With r²SCAN, we obtain for rhombohedral Na$_3$YCl$_6$ in No. 148 (remark: doubtful) a directionally averaged hole effective mass (harmonic mean) of 3.172 m_e.
With GGA-PBEsol, we obtain for In3Au6BiSb2 in Cm a density of states N(E) averaged over approximately E$_F$ ± 0.4 eV of 0.362 states/eV per atom and a formation energy referenced to the R3m phases of InAu$_2$Sb and InAu$_2$Bi of 1.521 meV/atom.
Calculations on a (110) film of WRu2Si (about 8 Å thick (on the ordered crystal's own axes), with Co for the outermost Ru) with HISS yield a density of states N(E) averaged over approximately E$_F$ ± 0.2 eV of 0.386 states/eV per atom.
Calculations on Ge$_\text{Al}$ in B8 AlP (1-in-36 replacement) with optB88-vdW (remark: doubtful: it includes the strain energy of another functional's geometry) yield a ΔE$_{sub}$ of 1.4 eV.
Calculations on Ag$_\text{Cu}$ in tetragonal Rh$_3$Cu in No. 139 (1-in-8 replacement) with HSE yield a ΔE$_{sub}$ of 1.0 eV.
Calculations on a vanadium-on-tungsten substitution (next to 2 S and 4 Se) in monoclinic TaW$_3$S$_5$Se$_3$ in No. 6 (1-in-6 replacement) with rVV10 yield a density of states N(E) averaged over approximately E$_F$ ± 0.4 eV of 0.322 states/eV per atom.
With r²SCAN, we obtain for orthorhombic Y$_3$Co(100) in No. 62 (6.9 Å slab) a surface energy of 1.1 J/m2.
Calculations on orthorhombic Zr$_3$Ti$_5$Au$_2$Ag$_2$ in No. 44 with EAM (force field) (remark: doubtful: it relaxed to a cell whose proportions differ from the given one's by over 8%) yield a volume per atom of 19 Å3/atom.
Calculations on a neutral Ni interstitial in Pd4NiAlP in P4/mmm (28-atom cell) with GGA-PBEsol yield a density of states N(E) averaged over approximately E$_F$ ± 0.4 eV of 0.383 states/eV per atom.
With HSE, we obtain for tetragonal ScHfAu$_4$ in No. 123 (remark: doubtful: it includes the strain energy of another functional's geometry) a formation energy from the elements of -0.8 eV/atom.
With HISS, we obtain for tetragonal CuBO$_2$(110) in No. 122 (15.2 Å slab) a VBM depth below vacuum of 6.4 eV.
Calculations on Al$_\text{i}^{×}$ in tetragonal TaNi$_2$Al$_3$ in No. 123 (24-site supercell) with r2SCAN+rVV10 (remark: doubtful: a label or description may not fit the structure that was computed) yield a density of states N(E) averaged over approximately E$_F$ ± 0.4 eV of 0.296 states/eV per atom.
Calculations on hexagonal Hf$_2$RuAl$_3$ in No. 194 with SevenNet-0 (machine-learned potential) yield a G$_{Hill}$ of 40.00 GPa, a Hill-averaged Young's modulus of 110.5 GPa, a stiffness matrix element C11 of 205.7 GPa, a stiffness matrix element C12 of 127.8 GPa, a stiffness matrix element C13 of 122.8 GPa and a stiffness matrix element C33 of 248.9 GPa.
With GGA-PBEsol, we obtain for rhombohedral PdAu$_2$Zn$_2$ in No. 166 a density of states N(E) averaged over approximately E$_F$ ± 0.4 eV of 0.240 states/eV per atom.
With HSE, we obtain for the (100) surface of Sn5As4P in I4/mmm (6.0 Å film) a computed energy band gap of 0.0 eV.
With HSE, we obtain for D019 WIr$_3$ (remark: doubtful) a density of states N(E) averaged over approximately E$_F$ ± 0.2 eV of 0.409 states/eV per atom.
With HSEsol, we obtain for Pb substituting for Si in La2AlSi in Pmc21 (1 in 8) a density of states N(E) averaged over approximately E$_F$ ± 0.4 eV of 0.708 states/eV per atom.
With GGA-PBEsol, we obtain for tetragonal MnAu$_9$Ag$_2$ in No. 123 (remark: not the ground state) a unit-cell parameter a of 4.079 Å and a cell parameter along the c axis of 12.06 Å.
Calculations on rhombohedral SiGe in No. 146 with r²SCAN yield a unit-cell parameter a of 9.608 Å and a cell parameter along the c axis of 5.882 Å.
With r2SCAN+D3(BJ), we obtain for a sheet of MoReS4 in Pmmn (1 layer) a formation energy from the elements of -0.6 eV/atom.
With MACE-MPA-0 (machine-learned potential), we obtain for tetragonal BaCaAu$_2$ in No. 123 a volume per atom of 28 Å3/atom.
Calculations on Al$_\text{Zn}$ in tetragonal PtAu$_2$Zn in No. 99 (dopant: Al, 12.5%) with DFT-LDA yield a density of states N(E) averaged over approximately E$_F$ ± 0.4 eV of 0.293 states/eV per atom.
With PBEsol+D3, we obtain for Sb substituting for Se in a sheet of In2S2Se (25% Sb) (remark: doubtful) a net spin magnetic moment per cell of 0.383 μB and a largest local magnetic moment (spin contribution) of 0.068 μB.
Calculations on Cu$_\text{Al}$ in B8 AlAs (dopant: Cu, 5.56%) with GGA-PBEsol yield a density of states N(E) averaged over approximately E$_F$ ± 0.4 eV of 0.286 states/eV per atom.
With revPBE0, we obtain for rhombohedral Cd$_2$Zn$_5$Te$_7$ in No. 160 a computed largest energy gap near the Fermi level of 2.527 eV and a computed electronic gap between occupied and empty levels of 2.527 eV.
Calculations on Ca4Cd3HgGe4 in I-42m with r²SCAN yield a ρ$_{calc}$ of 5.740 g/cm³, an average nearest-neighbor distance of 2.925 Å, a unit-cell parameter a of 6.240 Å, a cell parameter along the c axis of 14.69 Å, a mean separation ⟨d⟩ between mercury and its 12 closest neighbors of 3.092 Å and a mean separation ⟨d⟩ between cadmium and its 12 closest neighbors of 3.093 Å.
Calculations on tetragonal Y$_4$RuNi$_3$(110) in No. 123 (7.1 Å slab) with PET-OMat-S (machine-learned potential) yield a surface energy of 1.2 J/m2.
With GGA-PBEsol, we obtain for V$_\text{Co}^{×}$ in tetragonal Ti$_2$CrCo in No. 123 (32-site supercell) a density of states N(E) averaged over approximately E$_F$ ± 0.4 eV of 1.037 states/eV per atom, a spin polarisation in the vicinity of the Fermi level of -0.13 %, a net spin magnetic moment per cell of 0.116 μB and a largest local magnetic moment (spin contribution) of 0.079 μB.
Calculations on LaInZnTe3 in P21/m with GGA-PBEsol yield a bulk modulus B of 24 GPa.
Calculations on Ti2Rh3Cu in P-3m1 with GGA-PBEsol yield a stiffness matrix element C33 of 350.7 GPa, a stiffness matrix element C44 of 60.15 GPa, a ν$_{VRH}$ of 0.359, an aggregate compressional wave velocity V$_P$ of 5.720 km s⁻¹, a transverse wave speed c$_T$ in a polycrystalline solid of 2.683 km s⁻¹ and a Θ$_D$ (elastic) of 375.9 K.
Calculations on tetragonal Y$_2$Pt$_3$AuAl$_4$ in No. 115 with HISS yield a density of states N(E) averaged over approximately E$_F$ ± 0.4 eV of 0.450 states/eV per atom.
Calculations on a neutral Zr-on-Hf antisite in HfZr2TaN4 in P-6m2 (32-atom cell) with HSE yield a density of states N(E) averaged over approximately E$_F$ ± 0.4 eV of 0.271 states/eV per atom.